Calculated properties

formula; system; theory; remark; result
the aqueous cleavage of the Si-N bond of Si(NHSiH3)(OH)2-NHSiH3 (a cluster model of silicon nitride) by water (helped by H3PO4); 3 further explicit waters, etchant at 1 mol/L, associative path; ωB97M-V/SMD//B3LYP-D4; "this method missed its lab check; in ωB97M-V/SMD it lies below a neighboring minimum, so is no barrier from that side"; Gibbs energy of the second transition state relative to the separated reactants (H transfer, 25 °C) 27.8 kJ/mol
the aqueous cleavage of the In-O bond of In(OH)F(H2O)-OIn(OH)2(H2O) (a cluster model of In2O3) by F⁻; 3 further explicit waters, etchant at 1 mol/L, a path on which the metal first binds the new group; r²SCAN-D4/SMD//B3LYP-D4; "this method missed its lab check; in ωB97M-V/SMD it lies below a neighboring minimum, so is no barrier from that side; includes the metal's uptake of water; the metal may hold too few waters; forms with a further bridge, which can be much lower, were left out"; Gibbs energy of the second transition state relative to the separated reactants (In-O breaks, 25 °C) -30.7 kJ/mol
Si–Ge bond cleavage in SiH3-GeH3 (a cluster model of SiGe) by F⁻ in aqueous solution; 3 added explicit waters, c(etchant) = 1 mol/L, along the associative path; LC-ωPBE-D3(BJ)/SMD//B3LYP-D4; "this method missed its lab check; no saddle was found, so a constrained structure stands in for it; in ωB97M-V/SMD it lies below a neighboring minimum, so is no barrier from that side"; Gibbs energy of the second transition state relative to the separated reactants (Si-Ge breaks, 25 °C) 83.1 kJ/mol
H3O⁺-assisted cleavage of the Si–N bond of Si(NH2)3-NHSiF3 (a Si3N4 model cluster) by HF in water; 3 extra explicit H2O, [preassociated etchant] = 1 M, associative mechanism; r²SCAN-D4/SMD//B3LYP-D4; "this method missed its lab check; in ωB97M-V/SMD it lies below a neighboring minimum, so is no barrier from that side"; Gibbs energy of the second transition state relative to the separated reactants (2 H transfers, 25 °C) -48.7 kJ/mol
the aqueous cleavage of the Si-Ge bond of SiH2(GeH3)-GeH3 (a cluster model of SiGe) by HF2⁻ with NH4⁺; 3 further explicit waters, etchant at 1 mol/L, its parts already together, associative path; ωB97M-V/SMD//B3LYP-D4; "this method missed its lab check; no saddle was found, so a constrained structure stands in for it; in ωB97M-V/SMD it lies below a neighboring minimum, so is no barrier from that side"; Gibbs energy of the second transition state relative to the separated reactants (Si-Ge breaks, 25 °C) 81.4 kJ/mol
the aqueous cleavage of the Nb-N bond of NbO(OH)2-NHNbO(OH)2 (a cluster model of the oxidised surface of a nitride of Nb) by H2O2 (keeping its O-O bond); 3 further explicit waters, etchant at 1 mol/L, a path on which the metal first binds the new group; LC-ωPBE-D3(BJ)/SMD//B3LYP-D4; "this method missed its lab check; in ωB97M-V/SMD it lies below a neighboring minimum, so is no barrier from that side; includes the metal's uptake of water; the metal may hold too few waters; forms with a further bridge, which can be much lower, were left out"; Gibbs energy of the second transition state relative to the separated reactants (H transfer, 25 °C) -50.0 kJ/mol
neutral Si–N hydrolysis of Si(NHSiH3)3-NH2 (Si3N4 cluster model) in water; +3 explicit H2O, pure H2O, associative; DLPNO-CCSD(T)/CBS//B3LYP-D4 plus ωB97M-V/SMD solvation; "this method missed its lab check; in ωB97M-V/SMD it lies below a neighboring minimum, so is no barrier from that side"; Gibbs energy of the second transition state relative to the separated reactants (Si-N breaks, 25 °C) 6.7 kJ/mol
OH⁻-mediated Si–Ge bond scission in the SiGe model cluster Si(GeH3)3-GeH3 in water; 3 added explicit waters, c(etchant) = 1 mol/L, along the associative path; LC-ωPBE-D3(BJ)/SMD//B3LYP-D4; "this method missed its lab check; no saddle was found, so a constrained structure stands in for it"; Gibbs energy of the second transition state relative to the separated reactants (Si-Ge breaks, 25 °C) 74.1 kJ/mol
Si-O bond breaking by H2O, with assistance from H3PO4, in the water-solvated Si(OH)3-OSi(OH)3 cluster model of SiO2; 3 added explicit waters, c(etchant) = 1 mol/L, along the associative path; ωB97M-V/C-PCM//B3LYP-D4; "this method missed its lab check; in ωB97M-V/SMD it lies below a neighboring minimum, so is no barrier from that side"; Gibbs energy of the second transition state relative to the separated reactants (H transfer, 25 °C) 86.6 kJ/mol
the aqueous cleavage of the Si-O bond of Si(OH)3-OPO(OH)2 (a cluster model of phosphosilicate glass) by water (helped by H3PO4); 3 further explicit waters, etchant at 1 mol/L, associative path; r²SCAN-D4/SMD//B3LYP-D4; "this method missed its lab check; in ωB97M-V/SMD it lies below a neighboring minimum, so is no barrier from that side"; Gibbs energy of the second transition state relative to the separated reactants (H transfer, 25 °C) 12.9 kJ/mol
Ga-O bond cleavage by HCl in aqueous solution in Ga(OH)2(H2O)-OSn(OH)3 (a cluster model for In, Ga, Zn or Sn oxides such as IGZO or ITO); reactants plus 3 explicit H2O, preformed etchant complex conc. 1 M, incoming group attaches to the metal first; PBE0-D3(BJ)/SMD//B3LYP-D4; "this method missed its lab check; the vibrations don't confirm a saddle; includes the metal's uptake of water; the metal may hold too few waters; forms with a further bridge, which can be much lower, were left out"; Gibbs energy of the second transition state relative to the separated reactants (Ga-O breaks, 25 °C) -69.8 kJ/mol
the aqueous cleavage of the Si-O bond of SiF2-O in the ring SiF2O(SiH2O) (a cluster model of strained SiO2) by acid hydrolysis with H3O⁺; 3 further explicit waters, etchant at 1 mol/L, associative path; LC-ωPBE-D3(BJ)/SMD//B3LYP-D4; "this method missed its lab check; in ωB97M-V/SMD it lies below a neighboring minimum, so is no barrier from that side; probably too high, as the hydronium must stay beside the bond"; Gibbs energy of the second transition state relative to the separated reactants (Si-O breaks and 2 H transfers, 25 °C) -6.1 kJ/mol